{"formula": "BAs", "sg": "F-43m", "case": "in hydrostatic tension", "xc": "RPBE", "remark": "not checked against measurements", "first-peak true stress of the perfect crystal under hydrostatic tensile loading [GPa]": 20.5, "mean linear strain ε_eng at σ_peak [%]": 16}